DFT results

| Compound | Space group | Functional | Result |
|---|---|---|---|
| Co2RuGaC | P4/mmm | r2SCAN | Re(ε) at 633 nm 1.7; ε_2 at 633 nm 24 |
| Pt7Ag4 | C2/m | r2SCAN | bare Drude plasma energy 4.74 eV; minimum unscreened plasma energy over polarizations 3.47 eV; lowest volume plasmon energy E_p 23.72 eV; plasmonic quality factor −ε_1/ε_2 at 633 nm 0.94; solar-weighted absorptance of an optically thick sample 26 %; luminous transmittance T_lum for a 10 nm thin film 24 % |